DFT results

Q: What does r²SCAN+rVV10 give for CsCd4As2I3 (P-4m2)?
A: The net spin moment is 0.00 μB/atom.

Task: estimate the DFT-r2SCAN result for Sr2W2O3N3 (No. 166).
Answer: net spin moment 0.00 μB/atom

Q: What does DFT-r2SCAN give for K2CuP (Cmcm)?
A: The net spin moment is 0.00 μB/atom.

Q: What does DFT-r2SCAN give for Li2AgCd (No. 225)?
A: The net spin moment is 0.00 μB/atom.